DFT results

According to RPBE//rev-vdW-DF2, the reaction WOF4* → WOF3* + F* on Si-terminated tetragonal WSi2(112) precovered with 18.5 W per nm² (1.24 nm² cell) (remark: the layer is metastable; only an estimate, as no saddle converged; it binds differently on the clean surface; the clean surface's value is doubtful; the top lies below the separated reactants or products) has a transition-state destabilization relative to the clean surface, both energies referenced to the gas (positive = less stable) of -4.59 eV. According to HSE06 on r²SCAN geometries, an O atom (bonded to 2 Ga and 2 Zn; 3.79 Å from the defect) at interstitial H (charge +1; as a hydroxyl; nearest metals Ga at 2.2 Å, Zn at 2.4 Å, Zn at 2.6 Å, Ga at 2.9 Å and In at 2.9 Å) in amorphous phase of In-Ga-Zn-O with 2:1:3 cation stoichiometry (remark: such values missed their lab check; a learned potential made the glass) has a C_Q(¹⁷O) of -1.71 MHz. According to r²SCAN, fcc Cu Σ3(112)[1-10] symmetrical tilt grain boundary with Au solute (0.63 nm² per solute atom) (remark: this method missed its lab check) has a solute binding energy at the most stable site relative to a substitutional site in bulk Cu, negative if bound of -0.23 eV. At the r²SCAN level, an O atom (bonded to 1 Ga and 3 Zn; 3.65 Å from the defect) at an O vacancy holding one H (charge +1; as H on metal; the missing O was bonded to 1 Ga and 2 Zn; nearest metals Zn at 1.8 Å, Ga at 1.8 Å, Ga at 2.8 Å, Zn at 2.9 Å and Zn at 3.4 Å) in amorphous phase of In-Ga-Zn-O with 1:3:6 cation stoichiometry (remark: such values missed their lab check; a learned potential made the glass) shows a C_Q(¹⁷O) of 5.54 MHz and a quadrupole asymmetry parameter η of 0.53. At the r²SCAN level, an Ag-for-Zr substitution (Ag_Zr) in hafnium zirconium oxide (HfZrO4) (P-1, No. 2) (atomically ordered alloy) shows a shortest Ag–O separation, defect charge +1 of 1.98 angstrom, an Ag dopant offset from the lattice site at q = +1 of 0.63 angstrom, a shortest Ag–O separation, defect charge -3 of 2.26 angstrom and an Ag dopant offset from the lattice site at q = -3 of 0.09 angstrom. At the LAK on r²SCAN geometries level, an O atom (bonded to 2 Ga and 1 Zn; 3.32 Å from the defect) at interstitial H (charge -1; as H on metal; nearest metals Ga at 1.6 Å, Ga at 2.7 Å, Ga at 2.9 Å, Zn at 3.2 Å and Zn at 3.4 Å) in amorphous phase of In-Ga-Zn-O with 1:2:1 cation stoichiometry (remark: such values missed their lab check; a learned potential made the glass; usually not the lowest form at this charge) shows a C_Q(¹⁷O) of 4.86 MHz. According to r²SCAN, one impact of a neutral 50 eV Ar atom on amorphous Si3N4 bearing fluorine and NH in a rearranged geometry (incident at 55° from the normal, on a line that passes 0.90 Å from H 0.7 Å above the top and 0.89 Å from N at the top, slab at 0 K, at the moment of the greatest force on the projectile) (remark: not checked against measurements; one trajectory, not a mean; a learned potential made the glass) has a PE vs. resting slab + distant projectile of 14.06 eV. According to harmonic transition-state theory on r²SCAN+rVV10//rev-vdW-DF2, the reaction SiHCl3* → SiCl3* + H* on Si-terminated CoSi2(111) precovered with 1.8 PF3 per nm² (A = 1.12 nm²) (remark: the same calculation in rev-vdW-DF2 missed its lab check on clean surfaces' barriers; DFT didn't follow the whole path; may be too fast, as any rise to the separated fragments isn't counted) has a log10(kf/s⁻¹) at 200 °C of 7.5, a log10(kf/s⁻¹) at 300 °C of 8.3, a log10(kf/s⁻¹) at 400 °C of 8.9 and a log10 of the unblocked reaction probability per gas-surface encounter at 300 °C (no blocking by the layer) of -3.7. According to LAK on r²SCAN geometries, an O atom (bonded to 2 Ga and 1 Zn at 1.82 to 2.06 Å) in gallium zinc oxide (amorphous, 5 Ga per 1 Zn) (sample 3, generated by quenching, no defect introduced) (remark: such values missed their lab check; a learned potential made the glass) has a C_Q(¹⁷O) of 5.14 MHz. According to HISS, interstitial O near the SiO2/GaN(1-100) interface (0.7 Å into the amorphous SiO2 from interface 1, bonded to 2 Ga + 1 Si at charge +2, bonded to 1 Ga + 1 Si at charge -2, Fermi level at the VBM of GaN, against O2 molecules) (remark: one site in one model; includes a wider rearrangement of the stack; the defect moves or rebonds away from this site; not checked against measurements) has a defect formation energy in charge state +2 of -2.66 eV and a defect formation energy in charge state +1 of -1.30 eV. According to r²SCAN+rVV10, a K-for-Ge substitution (K_Ge) in cristobalite-like GeSe2 (I-42d, No. 122) (remark: this charge state isn't settled) has a shortest K–Se separation, defect charge +3 of 3.12 angstrom, a K dopant offset from the lattice site at q = +3 of 2.25 angstrom, a shortest K–Se separation, defect charge +2 of 3.09 angstrom, a K dopant offset from the lattice site at q = +2 of 2.28 angstrom, a shortest K–Se separation, defect charge +1 of 3.06 angstrom and a K dopant offset from the lattice site at q = +1 of 2.57 angstrom. According to ωB97X-D3(BJ), the gas-phase protolysis Pt(CH3)2(cod) + HN(CH3)2 → Pt(N(CH3)2)(CH3)(cod) + CH4 (cod: 1,5-cyclooctadiene) has a d(Pt-C) for the reacting bond of reactant 1 of 2.06 angstrom, a Mayer bond order of the first reactant's reacting platinum–carbon bond of 0.93, a Pt Hirshfeld charge (first reactant) of 0.36 e, a reacting H-N bond distance in reactant 2 of 1.01 angstrom and a H–N Mayer bond order in the second reactant (reacting bond) of 0.98. At the RPBE ΔSCF on r²SCAN+rVV10 geometries level, a Cl atom (bonded to Ta) of intact adsorbed TaCl5 on adsorbate-free W (110) facet (at a coverage of 0.88/nm²) (remark: not checked against measurements; partly dissociated, with a bond stretched by over 18%; at best metastable, as a reacted form is lower; a charge-transfer final state, so the main line may lie higher) shows a ΔEB(Cl 2p3/2) + Φ(adsorbate-free surface), relative to the average over 5 Cl bonded to Ta in gaseous TaCl5 of -2.84 eV. At the r²SCAN ΔSCF on HSE06 geometries level, an N atom (bonded to 3 Ga at 1.87 to 2.02 Å and 1 Al at 1.91 Å; 3.2 Å from the defect's centre; 1.0 Å into the Al0.25Ga0.75N from the interface at the Ga face (0001) of GaN) at an N vacancy (charge +3; 1.0 Å into the Al0.25Ga0.75N from the interface at the Ga face (0001) of GaN) in a stack of pseudomorphic Al0.25Ga0.75N layer on a GaN(0001) substrate (remark: atoms' shifts narrowly missed their lab check; one small model of the interface; the alloy is an ordered stand-in) shows a ΔEB(N 1s) relative to the same atom in the defect-free system of 1.24 eV. At the RPBE level, Si diffusion along the coincidence interface between Cu (111) and Ru (0001) (commensurate 13:12 supercell, rotated 16.1°, with Ru strained -2.7%/-2.7%) (remark: the same calculation in r2SCAN missed its lab check; an idealized interface) shows a solute segregation energy from the preferred site in bulk copper (negative for binding) of -0.50 eV. At the rev-vdW-DF2 level, the band of the bend of CH bonded to two C and Ru (mixed with the bend of OH bonded to two Al; the 5th highest in wavenumber of 5 such; 5 modes per cell) at the reacting site after the step O-H* + Ru(EtCp)2 → O-Ru(EtCp)* + EtCpH on hydroxylated α-Al2O3(0001) with a bridging OH density of 15.3 nm⁻² (simulation cell of 1.4 nm²) (remark: such values missed their lab check in r2SCAN+rVV10; the product may have lower forms) shows a harmonic band position averaged over modes with intensities as weights of 792 1/cm. According to HISS, F added to a threefold-coordinated C atom (bonded to three Si) near the interface of SiO2 with the polar surfaces of 4H-SiC (model 2) (1.0 Å from the SiO2/4H-SiC(000-1) C-face interface (interface 2), on the 4H-SiC side) (remark: one site in one model; the site was built around H, so may be tight; a lower structure may be missing; not checked against measurements) has a fluorine binding energy (positive when bound, relative to the free atom) for a charge-conserving reaction at q = 0 of 3.49 eV, a binding energy relative to an isolated F atom (positive if bound) with the Fermi level at the 4H-SiC valence band maximum of 3.49 eV, an energy released on binding a free F atom with the Fermi level in the middle of the 4H-SiC band gap of 3.49 eV and a binding energy relative to an isolated F atom with the Fermi level at the conduction band minimum of 4H-SiC (positive = bound) of 1.80 eV. At the r²SCAN level, a Ga atom (bonded to 5 O; 3.05 Å from the defect) at interstitial H (charge -1; as a hydroxyl; nearest metals Zn at 2.3 Å, In at 2.5 Å, Zn at 2.5 Å, In at 2.7 Å and In at 3.0 Å) in amorphous phase of In-Ga-Zn-O with 3:1:1 cation stoichiometry (remark: not checked against measurements; a learned potential made the glass; metals trap two of the electrons, and in HSE06 such forms are almost never as stable as charge +1; without the cell's charged background, about 0.2 eV higher per unit of positive charge; with the core hole its sign may differ) shows an initial-state Ga 1s core-level shift (CLS) from the mean Ga binding energy in the defect-free film of -0.07 eV and an initial-state Ga 1s core-level binding energy shift relative to the same atom in the defect-free structure of -0.10 eV. According to HISS, N on O's site near the interface of amorphous Al2O3 on amorphous InGa3Zn2O8 (1.2 Å into the amorphous Al2O3 from interface 1, at a site bonded to 2 Al + 1 Ga) (remark: one site in one model; a metastable level in HSE06; includes a wider rearrangement of the stack; not converged with the cell's size; the same calculation in HSE06 missed its lab check) has a (+3/+2) charge transition level above the VBM of amorphous InGa3Zn2O8 of 1.75 eV. At the r²SCAN ΔSCF level, the O atom (of those within 4 Å) whose 1s level changes most at interstitial H (charge -1) in indium zinc oxide (amorphous, 1 In per 2 Zn) (remark: not checked against measurements; a learned potential made the glass; some sites may ionize in a larger cell; some sites aren't minima in HSE06; some sites include a lasting rearrangement of the glass; most sites probably have a lower form) shows an O 1s binding energy shift scatter (1σ, 28 sites) of 0.37 eV. According to r²SCAN+rVV10 on rev-vdW-DF2 geometries, an ordered monolayer of the sulfonic acid C6H6O3S (R-SO3H → RSO3* + ½ H2, R = phenyl) on Ru(0001) (clean surface) (remark: not checked against measurements; a small difference, which magnifies errors) has a grafting energy per additional molecule between grafting densities of 3.17 and 3.97 nm⁻² (negative = favourable) of -3.0 eV and a grafting energy per additional molecule between grafting densities of 3.97 and 4.54 nm⁻² (negative = favourable) of -3.0 eV. At the RPBE on rescaled r²SCAN geometries level, S at a vacancy trap on the C sublattice of titanium carbide (TiC) (Fm-3m, No. 225) (remark: not checked against measurements; the lowest interstitial has a host atom off its site, which may take a high barrier to reach; in the undisturbed crystal it would dissolve less, bind to vacancies much more strongly and perhaps move faster) shows a base-10 logarithm of the number of vacancies per host atom needed to bind half of the sulfur atoms at 100 °C of -47.0, a base-10 logarithm of the number of vacancies per host atom needed to bind half of the sulfur atoms at 400 °C of -25.5 and a base-10 logarithm of the number of vacancies per host atom needed to bind half of the sulfur atoms at 800 °C of -15.5. At the PBEsol on HSE06 geometries level, vanadium (V, which isn't a vacancy) on Zr's site in monoclinic ZrO2 (P21/c) (charge -2, spin 3/2, about C1 symmetry, nucleus: V with 6 O at 2.05 to 2.30 Å, part of the defect and with the most spin) (remark: transition-metal guests' couplings missed their lab check; the orbital term is left out, and may be large) shows an A_iso(⁵¹V) of -116 MHz and a ⁵¹V anisotropic hyperfine coupling constant b (A∥ = A_iso + 2b) of 5.08 MHz. At the ωB97M-V/C-PCM//B3LYP-D4 level, Si–Ge bond cleavage in Si(GeH3)(SiH3)(OH)-GeH3 (a cluster model of SiGe) by F⁻ in aqueous solution (explicit solvation by 3 further H2O, 1 mol dm⁻³ etchant, by an associative mechanism) (remark: this method missed its lab check; the change with temperature is unreliable; ωB97M-V's barriers for Ge and SiGe are far above those from measured etch rates) shows a per-bond log10 TST rate (rate in s⁻¹) for 1 M etchant at T = 80 °C of 6.2.